Calculated properties

## a-InGaZnO (In:Ga:Zn = 10:1:1), In atom (neighbours O at 2.10, 2.17, 2.18, 2.20, 2.33 and 2.49 Å; nearest metal Zn at 3.01 Å; 2.93 Å from the defect) at interstitial H (charge +1; as a hydroxyl; nearest metals Zn at 2.5 Å, In at 2.8 Å, In at 2.9 Å, In at 3.0 Å and In at 3.0 Å)
HSE06 ΔSCF on r²SCAN geometries results
remark: not checked against measurements; a learned potential made the glass; the structure isn't a minimum in HSE06; includes a lasting rearrangement of the glass; without the cell's charged background, about 0.2 eV higher per unit of positive charge
EB(In 3d) − ⟨EB(In 3d, defect-free film)⟩: 0.49 eV

## zinc-blende InP [F-43m], O on P's site next to P on In's site, charge +1, atom: In with 1 O at 2.17 Å and 3 P at 2.55 to 2.58 Å, 2.2 Å from the defect
PBEsol ΔSCF on r²SCAN geometries results
remark: such values missed their lab check, which had only other elements; one k-point can split like atoms by about 0.3 eV
ΔBE(In 3d) vs. defect-free bulk: 0.33 eV

## a-InGaZnO (In:Ga:Zn = 2:1:2), In atom (neighbours O at 2.03, 2.06, 2.11, 2.24 and 2.46 Å; nearest metal Zn at 3.08 Å), quenched structure 6, no defects
LAK ΔSCF on r²SCAN geometries results
remark: not checked against measurements; a learned potential made the glass
EB(In 3d) − ⟨EB(In 3d, defect-free film)⟩: 0.21 eV

## amorphous In-Ga-Zn oxide (In:Ga:Zn = 2:3:1), In atom (neighbours O at 2.05, 2.06, 2.14, 2.24, 2.48 and 2.55 Å; nearest metal Ga at 3.05 Å; 2.73 Å from the defect) at interstitial H (charge +1; as a hydroxyl; nearest metals Zn at 2.3 Å, Ga at 2.6 Å, In at 2.6 Å, In at 2.7 Å and Ga at 2.9 Å)
r²SCAN ΔSCF results
remark: not checked against measurements; a learned potential made the glass; without the cell's charged background, about 0.2 eV higher per unit of positive charge
EB(In 3d) − ⟨EB(In 3d, defect-free film)⟩: 0.22 eV

## a-InGaZnO (In:Ga:Zn = 3:1:1), In atom (neighbours O at 2.05, 2.09, 2.15 and 2.18 Å; H at 1.81 Å; nearest metal Zn at 3.08 Å; 1.81 Å from the defect) at interstitial H (charge -1; as H on metal; nearest metals In at 1.8 Å, In at 1.9 Å, In at 3.1 Å, In at 3.3 Å and Ga at 3.4 Å)
LAK ΔSCF on r²SCAN geometries results
remark: not checked against measurements; a learned potential made the glass; usually not the lowest form at this charge; without the cell's charged background, about 0.2 eV higher per unit of positive charge
EB(In 3d) − ⟨EB(In 3d, defect-free film)⟩: -0.35 eV

## a-InZnO (In:Zn = 1:2), In atom (with a share of the trapped electrons; neighbours O at 2.11, 2.21, 2.29 and 2.35 Å; nearest metal Zn at 2.64 Å; 1.54 Å from the defect) at an O vacancy (charge 0; the missing O was bonded to 2 In and 2 Zn; nearest metals In at 1.5 Å, Zn at 1.9 Å, Zn at 2.4 Å, In at 2.5 Å and Zn at 2.9 Å)
HSE06 ΔSCF on r²SCAN geometries results
remark: not checked against measurements; a learned potential made the glass; includes a lasting rearrangement of the glass
EB(In 3d) − ⟨EB(In 3d, defect-free film)⟩: -0.36 eV

## a-InGaZnO (In:Ga:Zn = 3:2:1), In atom (neighbours O at 2.08, 2.14, 2.22 and 2.33 Å; H at 1.76 Å; nearest metal Ga at 2.88 Å; 1.76 Å from the defect) at interstitial H (charge -1; as H on metal; nearest metals In at 1.8 Å, In at 2.2 Å, Ga at 3.0 Å, Zn at 3.6 Å and In at 3.7 Å)
HSE06 ΔSCF on r²SCAN geometries results
remark: not checked against measurements; a learned potential made the glass; usually not the lowest form at this charge; includes a lasting rearrangement of the glass; without the cell's charged background, about 0.2 eV higher per unit of positive charge
EB(In 3d) − ⟨EB(In 3d, defect-free film)⟩: 0.37 eV

## a-InGaZnO (In:Ga:Zn = 4:1:1), In atom (neighbours O at 2.10, 2.12, 2.15 and 2.23 Å; H at 1.84 Å; nearest metal In at 3.17 Å; 1.84 Å from the defect) at an O vacancy holding two H (charge 0; as two H on metals; the missing O was bonded to 3 In and 1 Zn; nearest metals In at 2.2 Å, Zn at 2.2 Å, In at 2.3 Å, In at 2.5 Å and Ga at 3.2 Å)
HSE06 ΔSCF on r²SCAN geometries results
remark: not checked against measurements; a learned potential made the glass
EB(In 3d) − ⟨EB(In 3d, defect-free film)⟩: 0.18 eV